DFT results

With PBEsol, we obtain for Ir<sub>2</sub>PuSi<sub>2</sub> (P4/nmm) (remark: not the ground state) a DOS within ~0.4 eV of E<sub>F</sub> of 1.670 states/eV per atom, a spin polarization ratio near the Fermi energy of 70.94 % and a maximum atom-resolved spin moment of 4.764 μB.

Calculations on Sn replacing Mg (Sn<sub>Mg</sub>) (13-fold site) in CuInMg<sub>4</sub> (C2/c) (1/16 substitution) with PBEsol yield a DOS within ~0.4 eV of E<sub>F</sub> of 0.384 states/eV per atom.

Calculations on Au replacing Ta (Au<sub>Ta</sub>) in Cr<sub>2</sub>Ta (Fd-3m) (1/8 substitution) with HSE12s yield a DOS within ~0.4 eV of E<sub>F</sub> of 0.536 states/eV per atom.

With r²SCAN+D3(BJ), we obtain for BiGaO<sub>3</sub>(100) surface (Pnma) (8.4 Å thick layer) a computed E<sub>gap</sub> of 2.78 eV.

With r2SCAN, we obtain for Li replacing Al (Li<sub>Al</sub>) in L12 titanium trialuminide (1/24 substitution) a DOS within ~0.4 eV of E<sub>F</sub> of 0.485 states/eV per atom.

Calculations on Ir replacing Ru (Ir<sub>Ru</sub>) in BGa<sub>2</sub>Ru<sub>2</sub>Y (P4/mmm) (1/8 substitution) with PBEsol yield a substitutional energy of -0.25 eV.

With r²SCAN+SOC, we obtain for the (010) surface of Sc5As4Se (Immm) (8.1 Å film) (remark: doubtful: it includes the strain energy of another functional's geometry) a surface formation energy of 0.71 J m⁻².

Calculations on Al<sub>5</sub>Ni<sub>2</sub>Ti(100) surface (I4/mmm) (7.8 Å thick layer) with r2SCAN yield a DOS within ~0.2 eV of E<sub>F</sub> of 0.502 states/eV per atom.